Calculated properties

| Compound | Symmetry | Functional | Remark | Formation energy from the elements [eV per atom] |
|---|---|---|---|---|
| Ba2Mg3Ag | R-3m | N12 | - | -0.03 |
| rhombohedral Cd4Hg3S6Se | R3m, No. 160 | DFT (PBEsol) | - | -0.45 |
| FeGa2Si | P63/mmc | r²SCAN-L | - | 0.02 |
| rhombohedral intermetallic BaMg2Cu | R3m, No. 160 | MACE-MPA-0 (machine-learned potential) | - | -0.02 |
| hexagonal rubidium aluminum silicide (RbAlSi) | P63/mmc, No. 194 | vdW-DF | - | -0.20 |
| tetragonal tin zinc selenide (SnZn4Se5) | I-4, No. 82 | DFT (PBEsol) | - | -0.52 |
| hexagonal TiNbCAs | P63mc, No. 186 | DFT (PBEsol) | - | -0.90 |
| orthorhombic sodium gallium hydride (NaGaH2) | Cmcm, No. 63 | r2SCAN meta-GGA | - | -0.22 |
| BaAu2SiTe3Se | P1 | PBEsol+D3 | doubtful: it includes the strain energy of another functional's geometry | -0.49 |
| dehydroxylated pyrophyllite (Al2Si4O11) | - | MACE-MPA-0+D3(BJ) (machine-learned potential) | - | -3.03 |
| TiNb2Sb | P42/mmc | MACE-MPA-0 (machine-learned potential) | - | -0.33 |
| tetragonal lead tin selenide (PbSnSe2) | P4/mmm, No. 123 | rVV10 | - | -0.52 |
| monoclinic Cu2In2SeSTe2 | C2, No. 5 | PBEsol+D3 | doubtful: it includes the strain energy of another functional's geometry | -0.32 |
| monoclinic BAl3P2Sb2 | Cm, No. 8 | DFT (PBEsol) | - | -0.05 |
| monoclinic hafnium zirconium antimonide (HfZrSb) | C2/c, No. 15 | HSE06 hybrid DFT | - | -0.66 |
| SrScPt2Ga2 | P-3m1 | SCAN+rVV10 | - | -1.17 |
| SrRu2GeP | I4mm | optB88-vdW | - | -0.74 |
| Zr2TaAuN | P4/mmm | HSE06 hybrid DFT | doubtful: it includes the strain energy of another functional's geometry | -0.88 |
| tetragonal intermetallic Sc3CoRuNi | I4/mmm, No. 139 | HSE06 hybrid DFT | - | -0.53 |
| tetragonal CuGa2AsSe2 | I-4m2, No. 119 | DFT-LDA | - | -0.40 |
| AgCu6Ge | P-6m2 | DFT (PBEsol) | - | 0.02 |
| NbRu3 | Pmm2 | HSE06 hybrid DFT | doubtful: it includes the strain energy of another functional's geometry | -0.11 |
| LiAg2In3O6 | C2/m | MACE-MPA-0 (machine-learned potential) | - | -1.37 |
| MgSnPAs | I212121 | PET-MAD-S 1.6 (machine-learned potential) | - | -0.40 |
| orthorhombic intermetallic TaTi3Au2 | Amm2, No. 38 | DFT-LDA | doubtful: it includes the strain energy of another functional's geometry | -0.28 |
| tetragonal intermetallic Mg6AlSn | P4/mmm, No. 123 | DFT (PBEsol) | - | -0.08 |
| NbSi4C5 | P3m1 | HSE06 hybrid DFT | doubtful: it includes the strain energy of another functional's geometry | -0.11 |
| tetragonal intermetallic Ta3TiRh2 | P4mm, No. 99 | r²SCAN+SOC | - | -0.39 |
| orthorhombic Ti3V3Mo2WCo3 | Imm2, No. 44 | HSE06 hybrid DFT | - | -0.04 |
| trigonal SrGeSO6 | P312, No. 149 | SevenNet-l3i5 (machine-learned potential) | - | -1.62 |
| trigonal tantalum molybdenum vanadium carbide (Ta2Mo3VC3) | P3m1, No. 156 | PET-OMAD-S (machine-learned potential) | - | -0.37 |
| Bi2Si2O7 | C2/m | DFT (PBEsol) | - | -2.14 |